r2SCAN+rVV10 run on TlAuBr₄ (No. 12) finished: theoretical band gap = 0.4 eV
r²SCAN run on TlSr₂O₃Cl (No. 187) finished: density = 5.54 g/cm³
r²SCAN run on pyrochlore Lu₂V₂O₇ finished: net moment = 0.2 μB per atom [experimental value: saturation moment per atom 0.169 μB (pyrochlore, 4.2 K)]
r2SCAN+rVV10 run on TlBiO₂ (No. 166) finished: net moment = 0.0 μB per atom